Computed values

compound & space group & case & theory & computed band gap [eV] \\
\hline
LaFeF6 & Fm-3m & (001) surface, 8.5 Å film & DFT-HSE06 & 4.9 \\
Al8Si (aluminum silicide) & I4/mmm, tetragonal & (101) facet, 14.4 Å slab & r2SCAN+rVV10 & 0.0 \\
AcLaS4 (actinium lanthanum sulfide) & Cm, monoclinic & (010) facet, 12.9 Å slab & HISS+SOC & 3.2 \\
InAl3GaSb5 & Cm & - & GW (G0W0@r2SCAN) & 1.5 \\
Pd8SnSb2 (palladium tin antimonide) & C2/m, monoclinic & (100) facet, 13.8 Å slab & DFT-HSE06 & 0.0 \\
Pt3Pd2Zn4 & P-3m1 & (10-10) surface, 11.1 Å film & DFT-r2SCAN & 0.0 \\
Fe4Ge (iron germanide) & I4/m, tetragonal & - & DFT-HSE06 & 0.0 \\
MgScPt intermetallic & Pnma, orthorhombic & - & v2-sregTM & 0.0 \\
V3Ru & Cmcm & (001) surface, 8.4 Å film & WC & 0.0 \\
Pb2CdI6 (lead cadmium iodide) & P-31m, trigonal & two-dimensional (2D) nanosheet, 1 ML & PBEsol+D3(BJ) & 2.5 \\
CaLaSe2 (calcium lanthanum selenide) & I41/amd, tetragonal & (001) facet, 14.8 Å slab & HISS & 0.0 \\
Y2InN (yttrium indium nitride) & Cmcm, orthorhombic & (001) facet, 7.2 Å slab & DFT-r2SCAN & 0.0 \\